Calculated properties

[PBE+D3(BJ)] ordered In₀.₅Ga₀.₅Se (Pmn2₁, #31), nanosheet, 2L: electron affinity = 4.38 eV
[DFT (PBEsol)] SnGeSi (C2/m), (001) surface, 10.6 Å film, hydrogen-capped: electron affinity = 3.85 eV
[WC] Si3H, sheet, with Cl for the outermost H: electron affinity = 4.73 eV
[HSE06@PBE] AlGa₂P₂As (P3m1, #156), (112̄0) surface, film thickness 3.9 Å: electron affinity = 3.44 eV